Within r²SCAN, GaMgRh2 [P63/mmc, hexagonal] is found to have a V/N of 15.7 Å^3/atom.
Nb2Te4V [C2/m, monoclinic] was studied in r²SCAN, where its V/N equals 24.4 Å^3/atom.
Within r2SCAN+rVV10, CoNdSi [P4/nmm, tetragonal] (without spin polarization) is found to have a V/N of 19.1 Å^3/atom.
PdSi2 [Fm-3m] was studied in r²SCAN, where its V/N equals 16.0 Å^3/atom.
Within r2SCAN+rVV10, HNOSn [R3m, rhombohedral] is found to have a V/N of 11.3 Å^3/atom.
Within r²SCAN, LiTh2N3 [Immm] is found to have a V/N of 14.5 Å^3/atom.
Ga4Li2Mg5Te12 [P1, triclinic] was studied in r²SCAN, where its V/N equals 34.1 Å^3/atom.
AsFe3 [P63/mmc, hexagonal] was studied in r²SCAN, where its V/N equals 12.6 Å^3/atom.